According to PBE, ordered Ga0.75Al0.25P (space group No. 25) (uniaxial strain ∥ [001]: -3%, transverse dimensions constant) has a nearest-neighbor distance averaged over all atoms of 2.358 Å, a minimum distance from Al to its nearest neighbors of 2.355 Å and a maximum first-shell bond length around aluminum of 2.357 Å. At the PW91 level, CCrNTi (space group No. 123) ([100] axis strained uniaxially by -2%) (remark: not the ground state) shows a net magnetic moment μ of 0.50 μB per atom. According to PBEsol, AlGa5In2N8 (space group No. 8) (biaxially strained by +3% in the (100) plane) has an average volume per atom of 12.7 Å³ per atom. At the PBEsol level, NiPtTe2 (space group No. 160) (biaxially strained by +1.6% in the (0001) plane) shows a lattice parameter a of 3.931 Å, a unit-cell edge length c of 18.80 Å, a density of 10.08 g/cm^3, a nearest-neighbor distance averaged over all atoms of 2.545 Å, a minimum distance from Pt to its nearest neighbors of 2.590 Å and a maximum first-shell bond length around platinum of 2.616 Å. At the GFN1-xTB (tight binding) level, ordered Ga0.75Al0.25As (space group No. 8) (biaxially strained by -4.5% in the (010) plane) shows an average volume per atom of 22.3 Å³ per atom. At the GW (G0W0@PBE) level, monoclinic caustic soda (space group No. 11) ([010] axis strained uniaxially by +3%) shows a calculated smallest direct gap of 5.886 eV. According to PBEsol, Ba3P (space group P63/mcm) has an average volume per atom of 54.0 Å³ per atom. At the LAK level, BiLiO12V4 (space group No. 2) shows a harmonic average of the effective mass of holes over crystal directions of 1.152 m₀. At the LDA level, B2 CoAl (space group Pm-3m) (+0.5% biaxial strain in the (001) plane) (remark: without LO-TO splitting) shows an ω_max(Γ) of 347 cm^-1. At the LDA level, MgO2Sn (space group No. 156) (remark: doubtful: it includes the strain energy of another functional's geometry) shows an E_f of -1.79 eV per atom. At the LDA level, Al4AsP2Sb (space group No. 8) shows an E_f of -0.44 eV per atom. According to PET-OMAD-S (machine-learned potential), CsSb2 (space group No. 227) has an average volume per atom of 32.8 Å³ per atom.